Calculated properties

Q: What does DFT-PBEsol give for tetragonal ScCuOTe in P4/nmm, no. 129?
A: The m$_h$* (harmonic average over directions) is 0.402 m_e, the G$_{VRH}$ is 39.35 GPa, the Young's modulus E in the Hill approximation is 103.2 GPa, the elastic constant C$_{11}$ is 181.6 GPa and the elastic constant C$_{12}$ is 55.69 GPa.

Task: estimate the PET-OMat-S (machine-learned potential) result for triclinic InB$_3$AsPSb$_2$ in P1, no. 1.
Answer: polycrystalline longitudinal sound velocity 5.485 km s⁻¹, speed of sound (shear waves, polycrystal) 3.224 km s⁻¹ and Debye temperature (elastic) 400.8 K

Q: What does HISS give for rhombohedral CdGaPSe in R3m, no. 160?
A: The mean atomic volume is 23.7 A^3/atom.

Task: estimate the DFT-r2SCAN result for monoclinic ordered Ba$_{0.2}$Ca$_{0.8}$Te in C2/m, no. 12 (-1.5% equibiaxial strain in (001)) (remark: without LO-TO splitting).
Answer: top zone-centre optical mode 201 1/cm